Simulation summary

V_O with added F near the a-HfO<sub>2</sub>/a-InGaZnO<sub>4</sub> interface, within non-crystalline InGaZnO<sub>4</sub>, 1.0 Å from interface no. 1 by HSE06 hybrid DFT (remark: one site in one model; one charge is only metastable; includes a wider rearrangement of the stack; this method missed its lab check) → (+1/0) charge transition level above the VBM of amorphous InGaZnO<sub>4</sub> 4.62 eV, (+1/-1) charge transition level above the VBM of amorphous InGaZnO<sub>4</sub> 3.66 eV
an O vacancy with 2 N in place of 2 O beside it near the interface of amorphous SiO2 on amorphous InGaZnO4 (model 2), 0.5 Å into the amorphous InGaZnO4 from interface 1 by HSE06 hybrid DFT (remark: one site in one model; a metastable level; the glass itself may hold the carrier; this method missed its lab check) → (+2/+1) charge transition level above the VBM of amorphous InGaZnO<sub>4</sub> 0.77 eV
V_O with added H near the a-Al<sub>2</sub>O<sub>3</sub>/a-InGaZnO<sub>4</sub> interface, within non-crystalline Al<sub>2</sub>O<sub>3</sub>, 0.6 Å from interface no. 1 by HISS (remark: one site in one model; one charge is only metastable; the passivant doesn't stay bonded at the defect; its depth differs with its charge; the same calculation in HSE06 missed its lab check) → (+3/+1) charge transition level above the VBM of amorphous InGaZnO<sub>4</sub> 3.96 eV